{"compound": "BaSe3", "space_group": "C2/m", "method": "DFT-PBEsol", "remark": "doubtful", "energy difference ΔE with respect to the P-421m phase [meV/atom]": 56.58}